Simulation summary

* lithium–zirconium neutral-atom pair in isolation, lowest electronic state found, relative to the separate atoms: scalar-relativistic CCSD(T) (remark: not checked against measurements) interatomic potential energy U(r) at r = 0.35 Å 768.7 eV, interatomic potential energy U(r) at r = 0.4 Å 554.7 eV, interatomic potential energy U(r) at r = 0.45 Å 405.3 eV, interatomic potential energy U(r) at r = 0.5 Å 301.1 eV, interatomic potential energy U(r) at r = 0.6 Å 175.4 eV, interatomic potential energy U(r) at r = 0.7 Å 109.1 eV
* carbon–cobalt neutral-atom pair in isolation, lowest electronic state found, relative to the separate atoms: scalar-relativistic LDA (remark: not checked against measurements) interatomic potential energy U(r) at r = 0.35 Å 913.6 eV, interatomic potential energy U(r) at r = 0.4 Å 652.1 eV, interatomic potential energy U(r) at r = 0.45 Å 471.3 eV, interatomic potential energy U(r) at r = 0.5 Å 340.2 eV, interatomic potential energy U(r) at r = 0.6 Å 174.1 eV, interatomic potential energy U(r) at r = 0.7 Å 88.20 eV
* nickel–thallium neutral-atom pair in isolation, lowest electronic state found, relative to the separate atoms: scalar-relativistic LDA (remark: not checked against measurements; lacks spin-orbit coupling, which matters here) interatomic potential energy U(r) at r = 1.6 Å 9.068 eV, interatomic potential energy U(r) at r = 1.8 Å 1.372 eV, interatomic potential energy U(r) at r = 2 Å -1.579 eV, interatomic potential energy U(r) at r = 2.2 Å -2.574 eV
* yttrium–iodine neutral-atom pair in isolation, lowest electronic state found, relative to the separate atoms: scalar-relativistic MP2 (remark: not checked against measurements; less sure, as one determinant describes the pair poorly) interatomic potential energy U(r) at r = 1.3 Å 86.94 eV, interatomic potential energy U(r) at r = 1.4 Å 60.81 eV